First-principles data

monoclinic hafnium oxide, pair made of F replacing O and F replacing O (F_{O}–F_{O}), charge -2, on the O site with 3 Hf at 2.04 to 2.14 Å, atom: F with 3 Hf at 2.16 to 2.80 Å, 1 F at 2.29 Å and 4 O at 2.43 to 2.74 Å, part of the defect by r2SCAN → QTAIM atomic charge of F in the ground state -0.80 e
H–Si(100)(2×1) with one Si–H bond per dimer atom, F atom (in F4S, which has no bond to the surface; bonded to S; F-S 1.68 Å; one of 2 alike) of reacted SF6 (split into F4S (with no bond to the surface) and 2 × F (on Si)), 0.85 nm⁻² coverage by r²SCAN on r²SCAN+rVV10 geometries (remark: other products may be lower) → Q_Bader of F (ground state) -0.67 e, range (max − min) of F 1s shifts over like atoms in the initial-state approximation 0.17 eV
calcium fluoride (CaF2) (Fm-3m, No. 225), H interstitial (H_{i}), net charge -1 e by r2SCAN → average Bader charge of 8 F atoms 2.5 Å from the defect center -0.85 e, average Bader charge of 6 Ca atoms 2.6 Å from the defect center 1.68 e, net Bader charge of one fluorine atom located 4.5 Å from the centre of the defect -0.85 e, net Bader charge of one calcium atom located 4.7 Å from the centre of the defect 1.68 e
gaseous bromine trifluoride (BrF3), F atom (bonded to Br; F-Br 1.83 Å; one of 2 alike), molecule in vacuo by r²SCAN on r²SCAN+rVV10 geometries → Q_Bader of F (ground state) -0.54 e, Bader charge of F with the core hole (hole charge included) 0.07 e
β-Si3N4(0001) surface with 6.0 NH2 and 6.0 NH groups per nm², F atom (in ClF, which has no bond to the surface; bonded to Cl; accepting an H bond from N) of reacted ClF3 (split into ClF2 (with no bond to the surface) and F (on N)), 0.67 nm⁻² coverage by r²SCAN on r²SCAN+rVV10 geometries (remark: other products may be lower; less sure, as electrons probably drifted into a level that the hole pulls down) → Bader charge of F with the core hole (hole charge included) 0.07 e, change in adsorbate Bader electron population from the ground state to the core-hole state (overestimates electron transfer) 0.16
fluorinated monoclinic ZrO2(001) with 7.5 × 10¹⁴ bridging F atoms/cm², surface F atom (bonded to 2 Zr; 0.6 Å below the surface's top heavy atom; one of 4 alike) by r²SCAN on r²SCAN+rVV10 geometries → Q_Bader of F (ground state) -0.77 e, Bader charge of F with the core hole (hole charge included) -0.01 e
(101) face of alpha-cristobalite (SiO2) bearing 4.9 silicon-bonded CH3 groups per square nanometer, F atom (in F2N; bonded to N; one of 2 alike) of reacted NF3 (split into CH3F2N (with CH3 from the slab, with no bond to the surface) and F (on Si)), 0.61 nm⁻² coverage by r²SCAN on r²SCAN+rVV10 geometries (remark: other products may be lower) → Q_Bader of F (ground state) -0.36 e, Bader charge of F with the core hole (hole charge included) 0.18 e, change in adsorbate Bader electron population from the ground state to the core-hole state (overestimates electron transfer) 0.27
clean (100) surface of TiN, F atom (bonded to W, and to Ti of the surface; one of 4 alike) of intact adsorbed WF6, 0.86 nm⁻² coverage by r²SCAN on r²SCAN+rVV10 geometries → Q_Bader of F (ground state) -0.69 e, Bader charge of F with the core hole (hole charge included) -0.03 e, change in adsorbate Bader electron population from the ground state to the core-hole state (overestimates electron transfer) 0.63, range (max − min) of F 1s shifts over like atoms in the initial-state approximation 0.09 eV
bare a-InGaZnO4, F atom (bonded to Si, and to In of the surface) of intact adsorbed SiF4, 0.86 nm⁻² coverage by r²SCAN on r²SCAN+rVV10 geometries (remark: one small patch, and a learned potential made the glass) → Q_Bader of F (ground state) -0.84 e, Bader charge of F with the core hole (hole charge included) -0.05 e, change in adsorbate Bader electron population from the ground state to the core-hole state (overestimates electron transfer) 0.19
uncovered (110) face of tungsten, F atom (bonded to Mo; one of 3 alike) of intact adsorbed MoF6, 0.88 nm⁻² coverage by r²SCAN on r²SCAN+rVV10 geometries (remark: partly dissociated, with a bond stretched by over 18%; at best metastable, as a reacted form is lower) → Q_Bader of F (ground state) -0.60 e, Bader charge of F with the core hole (hole charge included) 0.02 e, change in adsorbate Bader electron population from the ground state to the core-hole state (overestimates electron transfer) 0.72, range (max − min) of F 1s shifts over like atoms in the initial-state approximation 0.34 eV
pristine α-Al2O3(0001), F atom (bonded to Al of the surface) of the adsorbed product of the step MoF6 → MoF5* + F*, 0.73 nm⁻² coverage by r²SCAN on r²SCAN+rVV10 geometries (remark: the product may have lower forms) → Q_Bader of F (ground state) -0.85 e, Bader charge of F with the core hole (hole charge included) 0.01 e, change in adsorbate Bader electron population from the ground state to the core-hole state (overestimates electron transfer) 0.17
nickel monoaluminide (NiAl) (Pm-3m, No. 221), F interstitial (F_{i}), F at its preferred site, with 2 Al and 2 Ni in its coordination shell by r2SCAN → net Bader charge of fluorine -0.99 e, QTAIM atomic basin volume of F 8.8 Å3